DFT results

Crystal; Symmetry; Functional; E_form [eV/atom]; experiment
silicon monophosphide; C2/m, no. 12; LDA; -0.15; SiP (Cmc21): formation enthalpy -62 kJ/mol (298 K, relative to white phosphorus)